Computed values

ωB97M-V//ωB97X-D3(BJ) gives the dissociative attachment process e + InOBr → Br⁻ + InO in the gas phase (remark: not checked against measurements) a thermochemical threshold energy at 0 K of -0.69 eV. ωB97M-V//ωB97X-D3(BJ) predicts that the WOCl + O⁺ + 2e⁻ channel in the electron ionization of gas-phase WO2Cl (remark: not checked against measurements) has a thermochemical threshold energy at 0 K of 20.77 eV. r2SCAN-D4//ωB97X-D3(BJ) gives the gas-phase dissociative ionization e⁻ + AsH2(NMe2) → AsH2 + NMe2⁺ + 2 e⁻ (remark: not checked against measurements; a ground state's spin is unsure; the ion is taken intact, though it has a lower isomer) a thermochemical threshold energy at 0 K of 10.63 eV. r2SCAN-D4//ωB97X-D3(BJ) predicts that the gas-phase DEA channel SiH3(CF3) + e⁻ → SiH3⁻ + CF3 (remark: not checked against measurements) has a thermochemical threshold energy at 0 K of 2.03 eV. PBE0-D3(BJ)//ωB97X-D3(BJ) predicts that the gas-phase ion-pair formation e⁻ + SiCl3(StBu) → SiCl2(StBu)⁺ + Cl⁻ + e⁻ (remark: not checked against measurements) has a thermochemical threshold energy at 0 K of 7.86 eV. r2SCAN-D4//ωB97X-D3(BJ) gives the gas-phase ion-pair formation e⁻ + Ta(NMe2)2 → Ta(NMe2)⁺ + NMe2⁻ + e⁻ (remark: not checked against measurements; a ground state's spin is unsure) a thermochemical threshold energy at 0 K of 9.66 eV. ωB97M-V//ωB97X-D3(BJ) predicts that the gas-phase dissociative electron attachment e⁻ + NsBu2 → CH3CH2CH(CH3)N + CH3CHCH2CH3⁻ (parent molecule: di-sec-butylaminyl radical) (remark: not checked against measurements) has a thermochemical threshold energy at 0 K of 3.35 eV. B2GP-PLYP-D3(BJ)//ωB97X-D3(BJ) predicts that the gas-phase dissociative electron attachment e⁻ + Cu(allyl)2 → Cu(allyl) + allyl⁻ (remark: not checked against measurements) has a thermochemical threshold energy at 0 K of 0.97 eV. PBE0-D3(BJ)//ωB97X-D3(BJ) gives the SbFCl + F⁺ + 2e⁻ channel in the electron ionization of gas-phase SbF2Cl (remark: not checked against measurements) a thermochemical threshold energy at 0 K of 22.08 eV. r2SCAN-D4//ωB97X-D3(BJ) predicts that the gas-phase dissociative electron attachment e⁻ + SiH3(NHtBu) → SiH2(NHtBu)⁻ + H (remark: not checked against measurements) has a thermochemical threshold energy at 0 K of 2.66 eV. B2GP-PLYP-D3(BJ)//ωB97X-D3(BJ) predicts that the DEA reaction of an isolated Au(C2H4) molecule yielding Au⁻ and neutral C2H4 (remark: not checked against measurements) has a thermochemical threshold energy at 0 K of -1.59 eV. r2SCAN-D4//ωB97X-D3(BJ) predicts that the gas-phase dissociative ionization e⁻ + GaMe(OEt) → GaMe⁺ + OEt + 2 e⁻ (remark: not checked against measurements; a structure keeps a stray imaginary mode) has a thermochemical threshold energy at 0 K of 10.06 eV. B2GP-PLYP-D3(BJ)//ωB97X-D3(BJ) predicts that the gas-phase dissociative electron attachment e⁻ + HNsBu2 → CH3CH2CHNHCH(CH3)CH2CH3 + CH3⁻ (parent molecule: di-sec-butylamine) (remark: not checked against measurements) has a thermochemical threshold energy at 0 K of 3.35 eV. CCSD(T)//ωB97X-D3(BJ) predicts that the gas-phase dissociative electron attachment e⁻ + Mg(OH)(OiPr) → Mg(OH) + OiPr⁻ (remark: not checked against measurements) has a thermochemical threshold energy at 0 K of 2.42 eV. CCSD(T)//ωB97X-D3(BJ) predicts that the dissociative attachment process e + SbH2I → I⁻ + SbH2 in the gas phase (remark: not checked against measurements) has a thermochemical threshold energy at 0 K of -0.91 eV. B2GP-PLYP-D3(BJ)//ωB97X-D3(BJ) gives the gas-phase ion-pair formation e⁻ + ReO3(OMe) → ReO3⁻ + OCH3⁺ (rearranged) + e⁻ (remark: not checked against measurements) a thermochemical threshold energy at 0 K of 8.18 eV.